Simulation summary

At the transition-state theory on rev-vdW-DF2//r2SCAN+rVV10 level, the reaction O-[C6H15Si]* + Ru(EtCp)2 → O-Ru(EtCp)* + [C6H15Si]EtCp (Ru(EtCp)2 = bis(ethylcyclopentadienyl)ruthenium) at a full inhibitor layer of butyl(dimethylamino)dimethylsilane (bound by SiMe2(nBu)(NMe2) + H* → SiC6H15* + C2H7N; 0.7 per nm²) on methylated a-SiO$_{2}$ representing SiOCH, with surface densities of 2.8 nm⁻² for Si-CH$_{3}$ and 1.4 nm⁻² for OH (in-plane cell area 1.45 nm², pressure of the gas 10 Pa) (remark: not checked against measurements; a higher saddle may lie on the way; from a constrained structure, not a true saddle; one patch of a glass that a learned potential made; the slab may have a lower form; with estimated vibrations) shows a log10(k/s⁻¹) from the adsorbed state at 250 °C of -21.2.